[r2SCAN] Zr6CuAu2(107) (I4/mmm): WF = 3.86 eV
[r2SCAN] ReIrAl3 (Cmcm): net magnetization = 0.00 μB/atom
[HSE06] sphalerite-type CdSe: theoretical minimum direct band gap = 1.49 eV, theoretical electronic band gap E_g with SOC included = 1.35 eV [expt.: band gap 1.7 eV (zincblende, 300 K)]
[r2SCAN] RuPtZn6 (Fm-3m): formation enthalpy = -0.27 eV per atom
[HSE06] ScIn2TaO6 (P312): theoretical minimum direct band gap = 4.19 eV, theoretical electronic band gap E_g with SOC included = 3.81 eV
[r2SCAN] Ag2BiCu4O8 (P2/m): formation enthalpy = -0.62 eV per atom
[PBEsol] TiSb2(001) (C2/m): WF = 4.86 eV
[PET-MAD corrected by r2SCAN, by classical dynamics] Na23Sb7S31 (C2), element: Na, temperature: 600, vacancies: 2: log10 of the Na tracer diffusion coefficient (or its upper bound) at 600 K with 2% Na vacancies, from MD with a DFT-corrected potential = -5.16 cm²/s, log Na-ion conductivity (or upper bound) at 600 K with 2% Na vacancies = -0.18 log₁₀ of S/cm, activation energy for Na diffusion with 2% Na vacancies from MD with a DFT-corrected potential = 0.18 eV
[HSE06] TiSi2O6 (C2/m): theoretical minimum direct band gap = 5.02 eV
[r2SCAN] GdMg11GaSi11O36 (Pm): formation enthalpy = -2.80 eV per atom
[HSE06] Cd4B6O13 (I-43m): theoretical bandgap = 4.19 eV
[r2SCAN+rVV10] In2SiO5 (C2/c): theoretical bandgap = 2.45 eV
[r2SCANh] Na11AgBiNb3O16 (Cm): formation enthalpy = -2.11 eV per atom
[r2SCAN] Ti2TaC2N (P-3m1): incompressibility = 296 GPa
[HSE06+D3] (NO2)8(IF6)(PF6)7 (Cmmm): theoretical bandgap = 3.26 eV
[r2SCAN+rVV10] Ac2TeS2 (P63/mmc): incompressibility = 55 GPa
[r2SCAN] HfTiBC(010) (Cmcm) (remark: on the Ti side of (010), next to Ti): r2SCAN final-state (FS) energy of NH3 split into neighbouring adsorbates = -2.58 eV
[r2SCAN] Hf3Pt3GaSn2 (Imm2): incompressibility = 151 GPa
[r2SCAN+U] NiTi(PO4)2 (R3): incompressibility = 143 GPa
[r2SCAN] HfGe4O10 (Pnnm): net magnetization = 0.00 μB/atom
[r2SCAN+rVV10] DyMoO4Br(100) (P-1) (remark: 4f levels left out): electron affinity (semilocal DFT) = 5.29 eV, ionization potential (semilocal DFT) = 7.34 eV
[r2SCAN] LiSrCaMg2AlN4 (C2/m): formation enthalpy = -1.01 eV per atom
[r2SCAN+U+rVV10] Cr3H3SiCO6 (P-3): exfoliation energy = 7.7 meV/Å²
[HSE06] Ag4Hg4V3O12(AsO4) (P2): theoretical electronic band gap E_g with SOC included = 2.54 eV